Q: What does r²SCAN+rVV10 give for C8H8Cl2CoN2S2 in C2/c?
A: The valence-band effective DOS at 300 K is 2.2e+20 cm⁻³, the spacing between the uppermost valence band and the next one of like spin is 0.00 eV and the energy offset to the valence-band maximum of the other spin channel is 0.39 eV.

Task: estimate the r²SCAN+U result for MnCrTi(PO4)3 in R3c.
Answer: valence-band effective DOS at 300 K 3.9e+20 cm⁻³, spacing between the uppermost valence band and the next one of like spin 0.00 eV and energy offset to the valence-band maximum of the other spin channel 0.33 eV

Task: estimate the DFT-HSE06 result for Sr7Ru4O19 in C2/m.
Answer: valence-band effective DOS at 300 K 6.6e+20 cm⁻³

Q: What does r²SCAN+U give for murdochite-type Ni6MnO8 in Fm-3m?
A: The valence-band effective DOS at 300 K is 3.1e+20 cm⁻³, the spacing between the uppermost valence band and the next one of like spin is 0.00 eV and the energy offset to the valence-band maximum of the other spin channel is 0.00 eV.

Task: estimate the DFT-r2SCAN result for Cs2Rb3OsO6 in C2/m.
Answer: valence-band effective DOS at 300 K 9e+20 cm⁻³, spacing between the uppermost valence band and the next one of like spin 1.68 eV and energy offset to the valence-band maximum of the other spin channel 1.46 eV

Q: What does r²SCAN+U give for LuTiO3 perovskite?
A: The valence-band effective DOS at 300 K is 5.7e+20 cm⁻³ and the spacing between the uppermost valence band and the next one of like spin is 0.00 eV.

Task: estimate the r²SCAN+U result for pyrochlore Y2V2O7.
Answer: valence-band effective DOS at 300 K 1.9e+21 cm⁻³, spacing between the uppermost valence band and the next one of like spin 0.00 eV and energy offset to the valence-band maximum of the other spin channel 1.31 eV

Q: What does r²SCAN+rVV10 give for EuCl3·6H2O in P2/c?
A: The valence-band effective DOS at 300 K is 7.8e+20 cm⁻³, the spacing between the uppermost valence band and the next one of like spin is 0.00 eV and the energy offset to the valence-band maximum of the other spin channel is 0.09 eV.

Q: What does r²SCAN+rVV10 give for CsHgPuSe3 in Cmcm?
A: The valence-band effective DOS at 300 K is 2.3e+19 cm⁻³, the spacing between the uppermost valence band and the next one of like spin is 0.06 eV and the energy offset to the valence-band maximum of the other spin channel is 1.17 eV.

Task: estimate the DFT-r2SCAN result for LaAl3AmO7 in P21.
Answer: valence-band effective DOS at 300 K 1.8e+21 cm⁻³ and spacing between the uppermost valence band and the next one of like spin 0.00 eV

Q: What does DFT-r2SCAN give for Rb2ScPu3O12 in C2?
A: The valence-band effective DOS at 300 K is 6.5e+20 cm⁻³, the spacing between the uppermost valence band and the next one of like spin is 0.01 eV and the energy offset to the valence-band maximum of the other spin channel is 0.69 eV.

Q: What does r²SCAN+rVV10 give for LiTlPuBr6 in P-31c?
A: The valence-band effective DOS at 300 K is 1.2e+19 cm⁻³, the spacing between the uppermost valence band and the next one of like spin is 0.30 eV and the energy offset to the valence-band maximum of the other spin channel is 0.15 eV.

Task: estimate the r²SCAN+rVV10 result for KAmSiSe4 in P21.
Answer: valence-band effective DOS at 300 K 2.3e+20 cm⁻³, spacing between the uppermost valence band and the next one of like spin 0.01 eV and energy offset to the valence-band maximum of the other spin channel 0.39 eV

Q: What does r²SCAN+U+rVV10 give for Na2CuMnBr6 in P1?
A: The valence-band effective DOS at 300 K is 2.3e+20 cm⁻³, the spacing between the uppermost valence band and the next one of like spin is 0.01 eV and the energy offset to the valence-band maximum of the other spin channel is 0.16 eV.

Task: estimate the r²SCAN+U result for TlNiAlF6 in P312.
Answer: valence-band effective DOS at 300 K 5.2e+19 cm⁻³, spacing between the uppermost valence band and the next one of like spin 0.81 eV and energy offset to the valence-band maximum of the other spin channel 0.20 eV

Task: estimate the DFT-r2SCAN result for CdRuF6 in R-3.
Answer: valence-band effective DOS at 300 K 4.3e+20 cm⁻³ and energy offset to the valence-band maximum of the other spin channel 0.72 eV